{"compound": "KBaLuH6", "space_group": "P-6m2, no. 187", "method": "r2SCAN+rVV10", "formation energy [eV per atom]": -0.56}
{"compound": "KSc3O5", "space_group": "Cmcm, no. 63", "method": "r2SCAN+rVV10", "formation energy [eV per atom]": -3.48}
{"compound": "NaCd30MoTe24Se8", "space_group": "Cmm2, no. 35", "method": "r2SCAN+rVV10", "formation energy [eV per atom]": -0.53}
{"compound": "Cu11Hg6BeAlSn5Te24", "space_group": "P1, no. 1", "method": "DFT-HSE06", "formation energy [eV per atom]": -0.29}
{"compound": "TbCuAuAs2", "space_group": "P3m1, no. 156", "method": "DFT-r2SCAN", "formation energy [eV per atom]": -0.65}
{"compound": "CrZr15O7N17", "space_group": "P1, no. 1", "method": "DFT-r2SCAN", "formation energy [eV per atom]": -2.19}
{"compound": "ZrSnGe", "space_group": "Cmcm, no. 63", "method": "DFT-r2SCAN", "formation energy [eV per atom]": -0.48}
{"compound": "Ge2AsTe3", "space_group": "Immm, no. 71", "method": "r2SCAN+rVV10", "formation energy [eV per atom]": 0.06}